Calculated properties

| compound | system | method | remark | result |
|---|---|---|---|---|
| hydroxylated monoclinic ZrO2(-111), with 4.5 bridging OH per nm² | reaction [C2H3O2]* + MoO2Cl2 → Cl* + [C2H3O2]MoO2Cl* at a full inhibitor layer of acetic acid (bound by AcOH + OH* → C2H3O2* + H2O; 4.5 per nm²), less one molecule per cell,, 1.33 nm² cell | rev-vdW-DF2//r2SCAN+rVV10 | not checked against measurements; from a constrained structure, not a true saddle; the constraint may raise the top | saddle-point energy relative to the isolated reactants -0.03 eV; activation energy from the adsorbed state 1.63 eV |
| InGaZnO$_{4}$ (amorphous, low density, 5.24 g/cm³) | O atom (neighbours Ga at 1.82 Å (which has 4 O), In at 2.10 Å (4 O), In at 2.12 Å (5 O); 3.36 Å from the defect) at an O vacancy holding one H (charge 0; as H on metal; the missing O was bonded to 1 In and 2 Zn; nearest metals Zn at 1.8 Å, In at 1.9 Å, Zn at 2.1 Å, Zn at 2.5 Å and Zn at 3.2 Å) | HSE06 on r2SCAN geometries | a learned potential made the glass; this form is never the stable one in HSE06 | local s spin magnetization inside the PAW sphere 0.007 electrons; p spin population ρ$_{p}$ inside the atom's PAW sphere 0.056 electrons |